Simulation summary

| crystal | space group | theory | electron mass (along b) [m_e] | electron mass (at 3° from c) [m_e] | electron mass (at 3° from the normal to the bc plane) [m_e] |
|---|---|---|---|---|---|
| monoclinic TlPdF4 | C2/c | DFT (r2SCAN) | 1.9 | 1.9 | 8.1 |